DFT results

Ta₄Nb₅ [P3̄m1], Pb at the Ta position (next to 8 Nb), 1 in 16
functional: r2SCAN+rVV10
DOS within ~0.4 eV of EF: 1.203 states/eV per atom

Cu3O2F2 [P21/c]
functional: hybrid DFT (HSE06)
maximum spin magnetic moment on a single atom: 0.778 μB

WMo₉Ge₄Si₂ [P1], Al at the Si position (next to 10 Mo), 1 in 4
functional: r2SCAN+SOC
remark: doubtful: it includes the strain energy of another functional's geometry
substitution energy: 0.3 eV

Zr2Pd2InBi [I-42d]
functional: PET-OMAD-S (machine-learned potential)
GH: 48.57 GPa
Hill Young's modulus EH: 127.3 GPa
c11: 171.4 GPa
c12: 84.26 GPa
c13: 81.24 GPa
c33: 170.5 GPa